Task: estimate the r²SCAN result for the recoil ejection of SiF from the surface of initially clean asymmetric-dimer Si(100)-p(2×2) with F added to a coverage of 3.4 × 10¹⁴ atoms/cm² (whole SiF group kicked along the outward surface normal, 3 Si–Si bonds to the surface, group's Si atom 1.52 Å below the topmost atom, 1.18 nm² cell, 0 K) (remark: this method missed its lab check on differences between elements' cohesive energies).
Answer: frozen-geometry removal energy E_rem of neutral SiF 6.23 eV

Q: What does HSE06 on r2SCAN geometries give for the recoil ejection of NH from the surface of β-Si3N4(0001) with 6.0 F and 6.0 NH per nm² (kick 50° from the outward normal at a random open azimuth to the group NH as a whole, which has 2 N-Si bonds to the surface and whose N lies 1.32 Å below the highest atom, 1.50 nm² cell at 0 K) (remark: not checked against measurements)?
A: The frozen-geometry removal energy E_rem of neutral NH is 7.58 eV.

Q: What does RPBE on r2SCAN geometries give for the recoil ejection of Ge from the surface of bare Si0.5Ge0.5(100), with buckled dimers (p(2×2)) (kick along the outward normal to the Ge atom, which has 2 Ge-Ge and 1 Ge-Si bonds to the surface and is outermost, 1.22 nm² cell at 0 K) (remark: not checked against measurements)?
A: The vertical dissociation energy for removing a neutral germanium atom at fixed geometry is 4.74 eV.

Task: estimate the RPBE on r2SCAN geometries result for the recoil ejection of F from the surface of initially clean W(110) with 7.1 F atoms added per nm² (primary knock-on atom F in the topmost position, 2 F–W bonds to the slab, directed along the normal toward vacuum, 0.85 nm² cell, 0 K) (remark: the same calculation in r2SCAN missed its lab check on differences between elements' cohesive energies).
Answer: vertical dissociation energy for removing a neutral fluorine atom at fixed geometry 4.88 eV